Calculated properties

formula; symmetry; theory; result
calcium tellurite; P21; r2SCAN meta-GGA; "mean atoms-in-molecules (AIM) charge on Ca 1.64 e; mean atoms-in-molecules (AIM) charge on Te 2.26 e; mean atoms-in-molecules (AIM) charge on O -1.30 e"
Na3CmV2O8; P21/c; r2SCAN meta-GGA; "mean atoms-in-molecules (AIM) charge on Na 0.89 e; ⟨q_Bader⟩(Cm) 2.20 e; mean atoms-in-molecules (AIM) charge on V 2.24 e; mean atoms-in-molecules (AIM) charge on O -1.17 e"
C16H18OS; P-1; r²SCAN+rVV10; "mean atoms-in-molecules (AIM) charge on C 0.02 e; mean atoms-in-molecules (AIM) charge on H 0.04 e; mean atoms-in-molecules (AIM) charge on O -1.20 e; mean atoms-in-molecules (AIM) charge on S 0.05 e"
Rb2LiInP2; Ibam; r²SCAN+rVV10; "mean atoms-in-molecules (AIM) charge on Rb 0.73 e; mean atoms-in-molecules (AIM) charge on Li 0.88 e; mean atoms-in-molecules (AIM) charge on In 0.77 e; mean atoms-in-molecules (AIM) charge on P -1.56 e"
SrYAgTe3; P21/m; r²SCAN+rVV10; "mean atoms-in-molecules (AIM) charge on Ag 0.02 e; mean atoms-in-molecules (AIM) charge on Sr 1.50 e; mean atoms-in-molecules (AIM) charge on Y 1.86 e; mean atoms-in-molecules (AIM) charge on Te -1.13 e"
Ca2SbBr; C2/c; r²SCAN+rVV10; "mean atoms-in-molecules (AIM) charge on Ca 1.45 e; mean atoms-in-molecules (AIM) charge on Sb -2.00 e; mean atoms-in-molecules (AIM) charge on Br -0.91 e"
Mn3O(PO4)3; P21/m; r²SCAN+U; "mean atoms-in-molecules (AIM) charge on Mn 2.04 e; mean atoms-in-molecules (AIM) charge on P 3.89 e; mean atoms-in-molecules (AIM) charge on O -1.37 e"
Ba2Zn3Al; Fmmm; r2SCAN meta-GGA; "mean atoms-in-molecules (AIM) charge on Ba 1.18 e; mean atoms-in-molecules (AIM) charge on Zn -0.76 e; mean atoms-in-molecules (AIM) charge on Al -0.07 e"